Computed values

crystal, space group, system, method, D(E) averaged from about 0.2 eV below to about 0.2 eV above E_F [states/eV per atom]
tetragonal TiRhCu2(100) surface, I4/mmm, slab thickness = 7.1 Å, WC, 0.637